B_i at the Al$_{3}$Sc(111)/TiN(111) CSL interface (N-terminated TiN) (one solute per 0.87 nm² of interface, lattice-matched at 1:4 surface cells with a 0° twist, mismatch strain of -3.4% and -3.4% taken up by TiN) was studied in r²SCAN (remark: not checked against measurements; an idealized interface, with no sites tried inside the TiN; the conductor would break within itself first), where its interstitial-solute segregation energy to the Al$_{3}$Sc fracture surface from bulk Al$_{3}$Sc (negative for favorable segregation) equals -1.05 eV.
Rh(CO) on the (211) surface of rhodium was studied in RPBE//rev-vdW-DF2 (remark: the same calculation in rev-vdW-DF2 missed its lab check), where its formation energy taking Rh(s), CH$_{4}$(g), H$_{2}$O(g) and H$_{2}$(g) as the reference states equals 1.35 eV.